Simulation summary

* protonolysis reaction SiHCl3(g) + CH3OH(g) → SiCl3OCH3(g) + H2(g): PBE0-D3(BJ)//ωB97X-D3(BJ) heat of reaction ΔH at 298 K -97.7 kJ/mol
* antipolar o-HfO2 (Pbca) with Te substituted at 3.12% of the cation sites, fully relaxed Hf31TeO64 supercell, one special quasi-random structure: r2SCAN+rVV10 (remark: not checked against measurements) shortest pseudocubic lattice parameter 5.001 Å, pseudocubic lattice parameter bpc, with apc ≤ bpc ≤ cpc 5.057 Å, length of the longest pseudocubic cell edge 5.228 Å
* freestanding anatase (I41/amd) TiO2 (001) slab with 6 cation layers, cell: 2×2, cell area: 57 Å², NH3 uptake: 1 per face per cell: one-shot HSE06 on r2SCAN+rVV10 orbitals and geometries (remark: not checked against measurements) γ_surf (mean of both faces, relative to the crystal and free NH3 at 0 K) 0.77 J m⁻², E_ads per NH3 on the clean slab (negative if exothermic) -1.124 eV
* (101)-oriented alpha-cristobalite SiO2 with 4.9 surface NH2 sites per nm², band of the free N-H stretch of weakly hydrogen-bonded NH2 bonded to Hf and Si (one mode per cell) at the reacting site after the step N-H* + Hf(NEtMe)4 → N-Hf(NEtMe)3* + HNEtMe, slab model with a cell area of 1.6 nm²: r2SCAN+rVV10 (remark: not checked against measurements; one of several forms of this termination; the product may have lower forms) infrared band strength per cell for out-of-plane polarisation 22 km/mol
* aqueous oxidation of the Si-Si bond of SiH3-SiH3 (a cluster model of silicon) by H2O2 with H3O⁺, one-step oxidation mechanism, with 3 additional explicit waters, etchant as a preformed complex at 1 M: ωB97M-V/SMD//B3LYP-D4 (remark: this method missed its lab check) gas-phase electronic term ΔE‡_gas of the Gibbs energy of activation at 25 °C 37.7 kJ/mol, continuum solvation correction ΔΔG_solv to the free-energy barrier at 25 °C 61.1 kJ/mol, zero-point energy contribution to the Gibbs free energy of activation at 25 °C -6.7 kJ/mol, thermal correction to ΔH‡ at 25 °C (ZPE not included) 3.0 kJ/mol, −TΔ‡S (25 °C) 39.5 kJ/mol
* monoclinic gallium oxide, tungsten interstitial (W_i): DD-RSH-CAM (remark: a lower state may be missing; spin-orbit coupling matters here, and is left out; less sure for a partly filled d or f shell; the host's gap may be too wide; this method missed its lab check) ε(4+/5+) − Ev 3.10 eV, Ec − ε(4+/5+) 2.65 eV
* Pca2₁ Hf0.5Zr0.5O2 with Y on 12.5% and Ta on 12.5% of the cation sites, fully relaxed Hf12Zr12Y4Ta4O64 supercell, one special quasi-random structure: PBEsol (remark: not checked against measurements) tr(ε∞)/3 5.33
* gas-phase dissociative electron attachment e⁻ + SiF(OEt) → SiF + OEt⁻: PBE0-D3(BJ)//ωB97X-D3(BJ) (remark: not checked against measurements) thermodynamic energy threshold E_thr at 0 K 3.25 eV
* BaPd [Cmcm], axes a < c < b: RPBE + Boltzmann transport with electron-phonon scattering (remark: the same calculation in r2SCAN missed its lab check; may not be converged) electrical resistivity due to phonon scattering at 295 K, current along a 65.9 uOhm cm, phonon-limited electrical resistivity along b at 295 K 54.5 uOhm cm, electron-phonon resistivity at 295 K along [001] 26.7 uOhm cm, phonon-limited ρ (295 K, from direction-averaged σ) 42.3 uOhm cm, phonon-limited electron mean free path at 295 K, calculated as ρλ divided by the phonon-limited resistivity 24.3 nm
* single Al vacancy on Al3Sc(111) (L1_2 phase, Al/Sc termination), unreconstructed: r²SCAN (remark: not checked against measurements) attempt frequency (Vineyard) 35 THz, TS imaginary frequency (magnitude) 3.6 THz
* amorphous In-Ga-Zn oxide (In:Ga:Zn = 2:1:2), O atom (bonded to 1 In, 2 Ga and 1 Zn; to 2 Ga and 1 Zn without the defect; 3.84 Å from the defect) at an O vacancy (charge +2; the missing O was bonded to 2 In and 1 Zn; nearest metals In at 2.1 Å, In at 2.4 Å, Zn at 2.7 Å, Ga at 3.1 Å and Zn at 3.4 Å): r²SCAN (remark: such values missed their lab check; a learned potential made the glass) ¹⁷O NMR quadrupolar coupling parameter C_Q 2.53 MHz, ηQ 0.32
* a-HfO2 with an OH site density of 6.7 sites/nm², dimethylbis(methylcyclopentadienyl)hafnium adsorbed on a full inhibitor layer of (dimethylamino)trimethylsilane (bound by SiMe3(NMe2) + H* → SiC3H9* + C2H7N; 2.5 per nm²), less one molecule per cell,, 1.19 nm² periodic slab model: transition-state theory on r2SCAN+rVV10 (remark: not checked against measurements; one patch of a glass that a learned potential made; with estimated vibrations) Arrhenius Ea for molecular desorption at 250 °C 0.94 eV, log10 of the attempt frequency for molecular desorption in s⁻¹ at 250 °C 18.4, log10 of the molecular desorption rate constant in s⁻¹ at 150 °C 7.1, log10 of the molecular desorption rate constant in s⁻¹ at 250 °C 9.3, log10 of the molecular desorption rate constant in s⁻¹ at 350 °C 10.7
* multilayer MoS2 with 5 layers in AbA-BaB-AbA-BaB-AbA registry, bottom-up stacking notation, uppercase anions: rev-vdW-DF2 (remark: not checked against measurements) VBM relative to the vacuum level above -5.553 eV, EC − E_vac,top -4.613 eV
* a single Mo adatom on Ir(100): RPBE (remark: the same calculation in r2SCAN+rVV10 missed its lab check on metal adatoms) adsorption energy relative to the free atom (negative = bound) -5.622 eV
* gas-phase dissociative electron attachment e⁻ + LaEtCl2 → LaEtCl⁻ (rearranged) + Cl: r2SCAN-D4//ωB97X-D3(BJ) (remark: not checked against measurements) thermodynamic energy threshold E_thr at 0 K 4.49 eV
* the gas-phase dissociative electron attachment e⁻ + MoMe2 → MoMe⁻ + CH3: CCSD(T)//ωB97X-D3(BJ) (remark: not checked against measurements) thermodynamic energy threshold E_thr at 0 K 1.67 eV
* a single Cu adatom at an A step (with a square microfacet), with W in every second site of its edge, of Cu(111): RPBE (remark: the same calculation in r2SCAN+rVV10 missed its lab check on barriers; the slab's magnetism may be an artefact; the added element's arrangement is assumed) upper-terrace diffusion barrier (hopping) 0.076 eV, Ea for hopping along the step foot 0.412 eV, E_hop for descent over the step (from the upper edge) 0.204 eV, Ehrlich-Schwoebel (ES) barrier, hopping mechanism, as descent saddle minus terrace saddle -0.258 eV, interlayer diffusion barrier by the exchange (push-out) mechanism, from the upper step edge 0.205 eV, additional step-edge barrier for exchange descent, taken as descent saddle energy minus terrace saddle energy -0.257 eV
* amorphous In-Ga-Zn-O (In:Ga:Zn = 1:4:1), O atom (bonded to 3 Ga; 3.17 Å from the defect) at an O vacancy holding one H (charge -1; as H on metal; the missing O was bonded to 3 Ga; nearest metals Ga at 1.5 Å, Ga at 1.6 Å, Ga at 2.1 Å, Ga at 2.7 Å and Ga at 3.4 Å): HSE06 on r2SCAN geometries (remark: such values missed their lab check; a learned potential made the glass; metals trap two of the electrons, and in HSE06 such forms are almost never as stable as charge +1; the sign means little, as η is near 1) ¹⁷O NMR quadrupolar coupling parameter C_Q 4.48 MHz
* the gas-phase reaction S(OH) → S + OH: PBE0-D3(BJ) r(S-O), leaving ligand, reactant geometry 1.626 Å, total bond order to the leaving ligand (Wiberg-Mayer analysis) 1.16, relaxed force constant (1/compliance constant) of the scissile bond 490 N/m, QTAIM charge of the leaving ligand in the reactant -0.50 e, De to unrelaxed fragments 333 kJ/mol
* Al adatom on fcc Al(331), unreconstructed: PBEsol + transition-state theory with r2SCAN vibrations (remark: the same calculation in r2SCAN missed its lab check) log10 D_defect (cm²/s) at 300 °C, ⊥ [-110] -8.7, decimal logarithm of the surface diffusion product δD_s in cm³/s at 100 °C, across [-110] -23.6, decimal logarithm of the surface diffusion product δD_s in cm³/s at 300 °C, across [-110] -18.7, decimal logarithm of the surface diffusion product δD_s in cm³/s at 400 °C, across [-110] -17.4
* amorphous Ga-Zn mixed oxide with a molar Ga-to-Zn ratio of 1:5, O atom (bonded to 2 Ga and 1 Zn; 3.15 Å from the defect) at an O vacancy holding one H (charge -1; as H on metal; the missing O was bonded to 1 Ga and 3 Zn; nearest metals Zn at 1.4 Å, Zn at 1.9 Å, Zn at 2.0 Å, Ga at 2.3 Å and Zn at 3.3 Å): HSE06 on r2SCAN geometries (remark: such values missed their lab check; a learned potential made the glass; it may ionize in a larger cell; metals trap two of the electrons, and in HSE06 such forms are almost never as stable as charge +1) ¹⁷O NMR quadrupolar coupling parameter C_Q 4.30 MHz
* pristine Ru(0001) slab, band of the torsion of CH3 bonded to Ru and Si (2 modes per cell) at the reacting site before the step Cl* + SiMe3* → SiMe3Cl (earlier: SiMe3Cl dissociates at its bond to Cl), slab model with a cell area of 1.0 nm²: r2SCAN+rVV10 (remark: such values missed their lab check in r2SCAN+rVV10) lowest harmonic normal-mode frequency within the band 328 cm^-1, ν̃_harm of the band's highest-wavenumber component 339 cm^-1
* Si3Ge (P-4m2) with In on 6.25% of the Ge sites (7.5×10²⁰ cm⁻³), ordered alloy, periodic array of neutral dopants, at the undoped r2SCAN lattice, no spin-orbit coupling: r²SCAN (remark: not checked against measurements) ratio of free-hole concentration to dopant concentration 1
* gas-phase reaction TiCl3(NC4H8) → TiCl3 + NC4H8, NC4H8: pyrrolidino: a collision-limit estimate on ωB97M(2)//PBE0-D3(BJ) (remark: not checked against measurements) log10 of the upper-bound first-order rate constant (s⁻¹) in the high-pressure limit at 200 °C -15.8, log10 of the upper-bound first-order rate constant (s⁻¹) in the high-pressure limit at 300 °C -9.7, log10 of the upper-bound first-order rate constant (s⁻¹) in the high-pressure limit at 400 °C -5.4
* amorphous In-Ga-Zn-O (In:Ga:Zn = 3:1:2), O atom (neighbours Zn at 1.94 Å (which has 3 O), Zn at 1.97 Å (4 O), Zn at 1.99 Å (4 O), Zn at 2.00 Å (4 O); 3.18 Å from the defect) at an O vacancy (charge 0; the missing O was bonded to 1 In, 1 Ga and 2 Zn; nearest metals Ga at 1.8 Å, Zn at 1.9 Å, Zn at 2.4 Å, In at 2.5 Å and In at 3.4 Å), broadening of 1 eV, energy axis shifted so the ZnO peak matches experiment: r2SCAN with a full core hole (remark: not checked against measurements; a learned potential made the glass) X-ray absorption cross-section σ at O K-edge peak 1 of 2 1.23 Mb, O K-edge XAS intensity at the top of peak 2 of 2 (as a cross section) 0.59 Mb
* gaseous dicobalt hexacarbonyl tert-butylacetylene (CCTBA), C atom (bonded to 3 H and C; one of 3 alike), single molecule in vacuum: PBEsol ΔSCF on r2SCAN+rVV10 geometries vacuum-referenced C 1s core-level binding energy calibrated against one experimental peak 290.53 eV, ΔBE(C 1s) vs. gas-phase CH4 (reference C bonded to 4 H) -0.31 eV
* outward diffusion of C at the Co/Si-terminated CoSi(100) surface, 1.3 C atoms/nm², from its most stable site 2.15 to 4.3 Å deep to that up to 2.15 Å deep: BEEF-vdW + harmonic transition-state theory on rescaled rev-vdW-DF2 geometries and vibrations (remark: not checked against measurements) log10 of the rate coefficient in 1/s at 200 °C 10.2, log10 of the rate coefficient in 1/s at 300 °C 10.7, log10 of the rate coefficient in 1/s at 400 °C 11.1
* amorphous form of InGaZnO4, O atom (bonded to 2 In, 1 Ga and 1 Zn; 2.58 Å from the defect) at an O vacancy (charge 0; the missing O was bonded to 1 In, 2 Ga and 1 Zn; nearest metals In at 1.6 Å, Zn at 2.0 Å, Ga at 2.3 Å, Ga at 2.5 Å and Ga at 2.8 Å): r²SCAN (remark: such values missed their lab check; a learned potential made the glass) ¹⁷O NMR quadrupolar coupling parameter C_Q 4.70 MHz, ηQ 0.76
* dissociation of [Bi(H2PO4)(H2O)7]²⁺ into [Bi(H2PO4)(OH)(H2O)4]⁺, H⁺ and 2 H2O in water, ligand, in any protonation state: phosphate: r2SCAN-D4/SMD//B3LYP-D4 with no outer waters and a literature proton hydration energy (remark: the same calculation in ωB97M-V/SMD missed its lab check; the method's mean absolute error on like measurements is 4.0 log units) ionisation constant pKa at 25 °C -2.1
* bare RuAl(110) surface, N atom (in C8H24N4Ta; bonded to 2 C and Ta, and to Ru of the surface; one of 2 alike) of reacted Ta(NMe2)5 (split into C8H24N4Ta (on Al and Ru), C2H5N (on Al and Ru) and H (on Ru)), adsorption density 1.00 nm⁻²: RPBE ΔSCF on r2SCAN+rVV10 geometries (remark: not checked against measurements; other products may be lower) ΔEB(N 1s) relative to the site-averaged EB of N bound to 2 C and Ta in PDMAT vapor, after adding the adsorbate-free surface's work function 0.32 eV
* beta-silicon nitride [P6_3/m], silver interstitial (Ag_i), spin state with total moment 1 μB for defect charge -2 and 0 μB for defect charge -3: HISS (remark: one charge is never the lowest (negative U); such values missed their lab check) PL band width W(0 K) for hole capture by the -3 state 0.58 eV
* magnesium oxide, vacancy on the magnesium sublattice (V_Mg), charge -1, spin 1/2, about C4v symmetry, nucleus: O with 5 Mg at 1.99 to 2.06 Å, 3.06 Å from the atom with the most spin, mean of 4 alike: HSE06 (remark: HSE06, which gave the structure, may spread the hole too far) ¹⁷O principal hyperfine coupling constant (smallest in magnitude) 2.25 MHz, ¹⁷O principal hyperfine coupling constant (middle by magnitude) 2.26 MHz, principal component of A(¹⁷O) with the largest absolute value -13.3 MHz, core spin-polarisation contribution to A_iso(¹⁷O) 4.20 MHz